First-principles data

LaCeCu2O2Se2 (P4mm) by r²SCAN → magnetisation 0.081 T
Bi<sub>5</sub>Al<sub>2</sub>O<sub>12</sub> (C2/m, monoclinic) by r²SCAN → magnetisation 0.046 T, spin polarisation at Fermi level -72 %
USc$_{3}$Li$_{4}$Se$_{8}$ (R$\bar{3}$m) by r²SCAN → magnetisation 0.10 T, spin polarisation at Fermi level 88 %
Zr<sub>8</sub>VSn<sub>2</sub> (Immm, orthorhombic) by r²SCAN → magnetisation 0.033 T, spin polarisation at Fermi level -13 %
Rb3Tl2PuO6 (C2/m) by r²SCAN → magnetisation 0.048 T
PuICl (C2/m, monoclinic) by r2SCAN+rVV10 → magnetisation 0.71 T, spin polarisation at Fermi level 100 %
Co<sub>2</sub>CrAl (P4/mmm, tetragonal) by r²SCAN → magnetisation 0.82 T, spin polarisation at Fermi level 83 %; vs experimental value: Co2CrAl (Fm-3m): saturation moment per atom 0.388 μB
La<sub>4</sub>Co<sub>3</sub>FeO<sub>12</sub> (P-1, triclinic) by r2SCAN+U → magnetisation 0.45 T
RbReCl<sub>6</sub> (C2/c, monoclinic) by r2SCAN+rVV10 → magnetisation 0.11 T, spin polarisation at Fermi level 100 %
Ni<sub>3</sub>In (Pm-3m, cubic) by r²SCAN → magnetisation 0.21 T, spin polarisation at Fermi level -65 %
CsCeIn<sub>2</sub>I<sub>6</sub> (R3, rhombohedral) by r2SCAN+U → magnetisation 0.023 T
CaCo<sub>3</sub>As<sub>2</sub> (C2/m, monoclinic) by r²SCAN → magnetisation 0.58 T, spin polarisation at Fermi level -11 %